Calculated properties

* Cd4SeTe5Zn2 in #25, +1.6% biaxial strain in the (010) plane: Stillinger-Weber (force field) volume 31.6 Å³/atom
* GeO6Ti2 in #5: r2SCAN (remark: doubtful) formation energy -2.74 eV/atom
* ordered AuCl0.5Br0.5 in #166: PBE density of states within about 0.2 eV of the Fermi level 0.323 states/eV per atom, mean Fermi velocity 4.121 10⁵ m/s
* pyrochlore Cd2O7Sb2, on the lattice of Cd2Os2O7: PBE calculated band gap 0.91 eV